1. adlayer of tmm on Ru(10-11), 0.93 nm² cell, tmm: trimethylenemethane: rev-vdW-DF2 average formation energy per adsorbate at a coverage of 1.1 nm⁻², relative to gas-phase CH4 and H2 2.02 eV, average formation energy per adsorbate at a coverage of 2.2 nm⁻², relative to gas-phase CH4 and H2 2.20 eV, average formation energy per adsorbate at a coverage of 3.2 nm⁻², relative to gas-phase CH4 and H2 2.31 eV, average formation energy per adsorbate at a coverage of 4.3 nm⁻², relative to gas-phase CH4 and H2 2.87 eV
2. amorphous Ga2O3, O atom (bonded to 3 Ga; 3.05 Å from the defect) at interstitial H (charge -1; as H on metal; nearest metals Ga at 1.5 Å, Ga at 2.9 Å, Ga at 2.9 Å, Ga at 3.0 Å and Ga at 3.3 Å): r2SCAN meta-GGA (remark: not checked against measurements; a learned potential made the glass; usually not the lowest form at this charge; without the cell's charged background, about 0.2 eV higher per unit of positive charge; with the core hole its sign may differ) O 1s BE shift (initial state only) vs. mean O BE of the defect-free film 0.27 eV, initial-state chemical shift of the O 1s XPS binding energy from the same atom's defect-free value -0.03 eV
3. surface reaction SiHI3_ads → SiI3_ads + H_ads on NiSi(111), Ni/Si termination: optB88-vdW//rev-vdW-DF2 (remark: the same calculation in rev-vdW-DF2 missed its lab check; further bonds break past the saddle) activation barrier relative to the adsorbed reactant 0.12 eV, energy of the activated complex relative to the reactant in the gas phase -0.74 eV
4. penetration of atomic oxygen into the silicon-terminated (112) surface of tetragonal-phase MoSi2, the most weakly bound atom of an adsorbed layer of 4.8 O atoms/nm² (4 per cell), with the others left on the surface, from its most stable site on the surface to that up to 2.15 Å deep: r2SCAN+rVV10 on rescaled rev-vdW-DF2 geometries (remark: not checked against measurements; a lower route may have been missed) overall activation barrier Ea (not ZPE-corrected) 2.84 eV